DFT results

* MgScNO (space group Pbcm): LDA computed band gap 1.39 eV
* ordered Sn<sub>0.5</sub>Ge<sub>0.5</sub>S<sub>0.5</sub>Se<sub>1.5</sub> (space group P3m1), biaxial ε<sub>∥</sub> = +2.4%, (0001) plane: HSE12s computed band gap 0.72 eV